First-principles data

## (100)-oriented MoTa2O6 surface [No. 12], outermost layer Mo, subsurface O, from the bulk band edges
HSE06 hybrid DFT results
electron affinity: 3.5 eV

## (0001)-oriented ilmenite-type NbLiO3 surface, outermost layer Li, subsurface 3 O, from the bulk band edges
r2SCAN meta-GGA results
electron affinity: 2.5 eV
lab value: NbLiO3 (R3c): electron affinity = 1.5 eV

## (01-12)-oriented MoCoF6 surface [No. 148], outermost layer a half layer of F, subsurface 2 F and CoMo, from the bulk band edges
HSE06 hybrid DFT results
electron affinity: 5.7 eV

## (001)-oriented CaC2O4 surface [No. 53], outermost layer CaO, subsurface 2 O, from the bulk band edges
r2SCAN meta-GGA results
electron affinity: 2.1 eV

## MgV3O7 [Pnma], (100) surface, ending in Mg over 2 O, O and 2 V, from the bulk band edges
HSE06 hybrid DFT results
electron affinity: 1.7 eV

## (100)-oriented In2BaO4 surface [No. 14], outermost layer O, subsurface BaIn, from the bulk band edges
HSE06 hybrid DFT results
electron affinity: 3.4 eV

## (100)-oriented pyrite-type MnSe2 surface [No. 205], outermost layer Se, subsurface Mn, from the bulk band edges
r2SCAN meta-GGA results
electron affinity: 4.1 eV

## (101)-oriented ordered ZnSn0.5Si0.5As2 surface [No. 121], outermost layer As, subsurface Zn, from the bulk band edges
r2SCAN meta-GGA results
electron affinity: 4.6 eV

## (01-12)-oriented ordered Mg0.75Zn0.25O surface [No. 166], outermost layer a half layer of O, subsurface a half layer of Mg, a half layer of O and MgZn, from the bulk band edges
r2SCAN meta-GGA results
electron affinity: 3.1 eV

## AgAuCl4 [C2/c], (100) surface, ending in Cl over Cl and AgAu, from the bulk band edges
HSE06 hybrid DFT results
electron affinity: 5.9 eV

## (010)-oriented IrGaS surface [No. 31], outermost layer S, subsurface Ir, from the bulk band edges
r2SCAN meta-GGA results
electron affinity: 5.8 eV

## Sc2Te3 [P21/m], (10-2) surface, ending in Te over ScTe, from the bulk band edges
HSE06 hybrid DFT results
electron affinity: 4.5 eV

## (111)-oriented Cs2PoI6 surface [No. 225], outermost layer CsI3, subsurface Po, from the bulk band edges
r2SCAN+rVV10 results
electron affinity: 4.3 eV

## (001)-oriented ZrSrO3 surface [No. 62], outermost layer 2 O, subsurface O, from the bulk band edges
r2SCAN meta-GGA results
electron affinity: 2.0 eV

## (100)-oriented ZnMgCuF6 surface [No. 102], outermost layer 3 F, subsurface CuMgZn, from the bulk band edges
r2SCAN meta-GGA results
electron affinity: 6.2 eV

## (0001)-oriented ordered Ba0.5Ca0.5CO3 surface [No. 150], outermost layer a half layer of Ca, subsurface CO3, from the bulk band edges
r2SCAN meta-GGA results
electron affinity: 0.4 eV

## (100)-oriented BeHgS2 surface [No. 33], outermost layer S, subsurface Hg, from the bulk band edges
HSE06 hybrid DFT results
electron affinity: 4.0 eV

## Ba2MgMoO6 [Fm-3m], (100) surface, ending in half a plane of Ba over O, from the bulk band edges
HSE06 hybrid DFT results
electron affinity: 1.5 eV

## Na5MnO4 [Pmn21], (010) surface, ending in 2 Na over Na, from the bulk band edges
r2SCAN+U results
electron affinity: 0.8 eV

## (110)-oriented Sn3Ca2O8 surface [No. 12], outermost layer O, subsurface O and Ca, from the bulk band edges
r2SCAN meta-GGA results
electron affinity: 3.6 eV

## (100)-oriented SnAl4O7 surface [No. 31], outermost layer AlO, subsurface O, from the bulk band edges
r2SCAN meta-GGA results
electron affinity: 2.5 eV

## (011)-oriented VBiCaO5 surface [No. 61], outermost layer O, subsurface CaV, from the bulk band edges
HSE06 hybrid DFT results
electron affinity: 2.3 eV

## (110)-oriented ordered CuGa0.5Al0.5SeS surface [No. 5], outermost layer Cu, subsurface S, Cu, Se and Ga, from the bulk band edges
HSE06 hybrid DFT results
electron affinity: 3.7 eV

## Cs3MgH5 [I4/mcm], (101) surface, ending in half a plane of H over H and Cs, from the bulk band edges
HSE06 hybrid DFT results
electron affinity: 0.8 eV

## (11-1)-oriented ZnCu2SiTe3S surface [No. 8], outermost layer a half layer of Zn, subsurface Te, from the bulk band edges
HSE06 hybrid DFT results
electron affinity: 3.6 eV

## Ba4ZrN4 [P-1], (011) surface, ending in Ba over Ba and N, from the bulk band edges
HSE06 hybrid DFT results
remark: The ionisation energy lies outside the usual range, so it may be wrong
electron affinity: 0.1 eV

## Ba2TeSe5 [Cm], (001) surface, ending in BaSe2 over Te, from the bulk band edges
HSE06 hybrid DFT results
electron affinity: 3.6 eV

## (001)-oriented SnMgAsP surface [No. 9], outermost layer a half layer of AsP, subsurface MgSn, from the bulk band edges
r2SCAN+rVV10 results
electron affinity: 4.1 eV

## (001)-oriented ordered ZrSe0.5S1.5 surface [No. 31], outermost layer Se, subsurface S, from the bulk band edges
r2SCAN+rVV10 results
electron affinity: 5.4 eV

## (110)-oriented NiMgO2 surface [No. 123], outermost layer NiMgO2, subsurface NiMgO2, from the bulk band edges
r2SCAN+U results
electron affinity: 1.6 eV

## (001)-oriented high-temperature tetragonal NiLa2O4 surface, outermost layer O, subsurface La, from the bulk band edges
HSE06 hybrid DFT results
electron affinity: 1.9 eV

## (110)-oriented ScY3O6 surface [No. 206], outermost layer YO2, subsurface Sc2O2, from the bulk band edges
HSE06 hybrid DFT results
electron affinity: 1.0 eV